crystal & space group & case & theory & d$_{max}$ from O to its first coordination shell [Å] & out-of-plane strain normal to (010) [%] \\
\hline
BaIrO$_2$ & Cmcm, No. 63 & +1% isotropic strain within the (010) plane & DFT-r2SCAN & 2.032 & -0.661 \\